DFT results

According to DD-PBE0 on HSE06 geometries, substitutional Al on the Hf site next to substitutional Ta on the Hf site in polar orthorhombic HfO2 in Pca21 (charge -1, spin 1/2, about C1 symmetry, nucleus: Hf with 7 O at 2.03 to 2.29 Å, 3.46 Å from the atom with the most spin) (remark: hardly checked against measurements for such a metal; the electron may be partly the host's own; the isotropic part lacks core polarization) has a ¹⁷⁷Hf isotropic hyperfine parameter a_iso of 8.91 MHz and a ¹⁷⁷Hf dipolar HFC A_dip (A∥ = A_iso + 2A_dip) of 0.34 MHz.

According to r2SCAN on HSE06 geometries, Y on Hf's site next to Y on Zr's site in HfZrO4 in Pc (polar orthorhombic phase, Hf and Zr in alternate (001) planes, charge -1, spin 1/2, about C1 symmetry, nucleus: Hf with 7 O at 2.05 to 2.21 Å, 2.16 Å from the atom with the most spin) (remark: this charge is never the stable one; the isotropic part lacks core polarization) has a ¹⁷⁷Hf isotropic hyperfine parameter a_iso of -19.4 MHz and a ¹⁷⁷Hf dipolar HFC A_dip (A∥ = A_iso + 2A_dip) of 0.57 MHz.